First-principles data

DFT-PBEsol predicts that neutral V(At) in a sheet of LaOAt (24-atom cell, from the pure elements) has a defect formation energy of 3.17 eV. PBEsol+D3(BJ) predicts that a (010) slab of Ag2Te3 (space group Immm) (4.3 Å film) has a density of electronic states g(E) within roughly 0.2 eV on either side of the Fermi level of 0.503 states/eV per atom. DFT (r2SCAN) predicts that the (11-20) surface of Sn2Ge3C (space group P3m1) (5.9 Å film) has a density of electronic states g(E) within roughly 0.2 eV on either side of the Fermi level of 0.442 states/eV per atom. DFT (r2SCAN) predicts that a film, in (010) orientation, of Zr3Pt3ZnAl2 (about 12 Å thick ({10-10} on the underlying hexagonal axes), with Cu for the outermost Pt) has a computed band gap of 0.00 eV. DFT-PBEsol predicts that YGa3Al2N6 (space group P2) (remark: doubtful: it relaxed to a cell whose proportions differ from the given one's by over 8%) has a median optical transition energy E_med of 6.619 eV. DFT (r2SCAN) predicts that the (11-20) surface of HfZrB4 (space group P6/mmm) (6.3 Å film) has a work function Φ of 4.13 eV. r2SCAN+SOC predicts that a (100) slab of AlSnS2 (space group I4/mcm) (15.6 Å film) has a density of electronic states g(E) within roughly 0.2 eV on either side of the Fermi level of 0.149 states/eV per atom. DFT (r2SCAN) predicts that the (110) surface of Zr5TaZn4 (space group P4/mmm) (9.4 Å film) has a density of electronic states g(E) within roughly 0.2 eV on either side of the Fermi level of 0.947 states/eV per atom. vdW-DF-cx predicts that MgHf2Ni2 (space group P4/mbm) has a density of electronic states g(E) within roughly 0.2 eV on either side of the Fermi level of 0.688 states/eV per atom. EV93 gives Fe3Ni5 (space group Cmmm) a density of electronic states g(E) within roughly 0.4 eV on either side of the Fermi level of 0.764 states/eV per atom, a spin polarisation near the Fermi level of -59.82 % and a largest atomic spin magnetic moment of 2.800 μ_B. SCAN+rVV10 gives neutral Ru(Ni) (next to 11 Ni and 1 Ru) in RuNi8 (space group I4/mmm) (27-atom cell) (remark: doubtful) a total spin moment per cell of 22.98 μ_B. DFT-PBEsol predicts that ErAl3C3 (space group P63/mmc) has a density of electronic states g(E) within roughly 0.4 eV on either side of the Fermi level of 0.632 states/eV per atom, a spin polarisation near the Fermi level of -89.53 % and a largest atomic spin magnetic moment of 2.752 μ_B. optB88-vdW predicts that TiZr2N (space group C2/m) has a computed band gap of 0.00 eV. DFT (r2SCAN) predicts that Sc substituting for W in WRh3 (space group P63/mmc) (1 in 6) has an a of 5.469 Å, a unit-cell edge length c of 4.366 Å, an average bond length at the dopant site (12 nearest neighbors) of 2.752 Å and a per-atom volume change ΔV/V_0 of 0.700 %. optPBE-vdW gives Ag(In) in Pt7In (space group Fm-3m) (1 in 4) a density of electronic states g(E) within roughly 0.4 eV on either side of the Fermi level of 1.096 states/eV per atom. OFR2 predicts that Li substituting for Zn in Sc3ZnAl2 (space group P4/mmm) (1 in 4) has a density of electronic states g(E) within roughly 0.4 eV on either side of the Fermi level of 0.588 states/eV per atom.